Computed values

compound; space group; functional; result
Mg5Pd2AuIn2; P4/mbm; r2SCAN; "mean Mg Bader volume 6.7 Å3; mean Pd Bader volume 31.6 Å3; mean Au Bader volume 38.4 Å3; mean In Bader volume 30.9 Å3"
Ga₂Al₃O₈; C2/m, No. 12; r2SCAN; "Vzz(Ga) 1.96 ×10²¹ V/m²; ηQ(Ga) 0.41; abs(CQ) for Ga 8.12 MHz; Ga NQR frequency ν_NQR (highest line) 4.17 MHz"